GGA-PBEsol run on Si substituting for Ti at the Σ5 (210)[001] symmetric tilt grain boundary in rock-salt TiN, A = 0.80 nm² per solute (remark: not checked against measurements; the solute relaxes over 1 Å off that site) finished: segregation energy from a substitutional site in bulk TiN (negative if bound) (most stable site) = -0.24 eV